Computed values

We ran DFT-r2SCAN on HfTi5Zn6 (Immm) and found that its plasma frequency is 1.64 eV, its rms Fermi velocity is 2.50 ×10⁵ m/s, its resistivity times mean free path is 48.2 ×10⁻¹⁶ Ω m², its lowest plasma frequency is 1.40 eV, its highest plasma frequency is 1.83 eV and its resistivity times mean free path along best axis is 38.9 ×10⁻¹⁶ Ω m². We ran DFT-r2SCAN on YPdIn5 (P4/mmm) and found that its plasma frequency is 5.62 eV, its rms Fermi velocity is 8.74 ×10⁵ m/s, its resistivity times mean free path is 14.2 ×10⁻¹⁶ Ω m², its lowest plasma frequency is 4.17 eV, its highest plasma frequency is 6.22 eV and its resistivity times mean free path along best axis is 11.8 ×10⁻¹⁶ Ω m². We ran DFT-r2SCAN on ordered Hf2.5Zr2.5Ga3 (Amm2) and found that its plasma frequency is 2.34 eV, its rms Fermi velocity is 2.43 ×10⁵ m/s, its resistivity times mean free path is 23.2 ×10⁻¹⁶ Ω m², its lowest plasma frequency is 1.93 eV, its highest plasma frequency is 2.87 eV and its resistivity times mean free path along best axis is 16.0 ×10⁻¹⁶ Ω m². We ran DFT-r2SCAN on Ca5InGa4 (P4/mmm) and found that its plasma frequency is 6.07 eV, its rms Fermi velocity is 9.09 ×10⁵ m/s, its resistivity times mean free path is 12.5 ×10⁻¹⁶ Ω m², its lowest plasma frequency is 5.85 eV, its highest plasma frequency is 6.18 eV and its resistivity times mean free path along best axis is 12.0 ×10⁻¹⁶ Ω m².